Q: What does r2SCAN + SOC give for hole carriers in BeSe4Zn3 (space group I-42m, no. 121)?
A: The 300 K Seebeck coefficient when doped to 1e+18 carriers per cubic centimeter is 497 μV K⁻¹, the 300 K Seebeck coefficient when doped to 1e+19 carriers per cubic centimeter is 305 μV K⁻¹, the 300 K Seebeck coefficient when doped to 1e+20 carriers per cubic centimeter is 137 μV K⁻¹ and the 300 K Seebeck coefficient when doped to 1e+21 carriers per cubic centimeter is 46 μV K⁻¹.

Task: estimate the DFT (r2SCAN) result for melilite-type Be2GeO7Pr2.
Answer: square of the largest thickness-shear coupling factor k 0.6 %, maximum e31,f 0.26 C/m2 and (e31,f²/ε)_max 0.73 GPa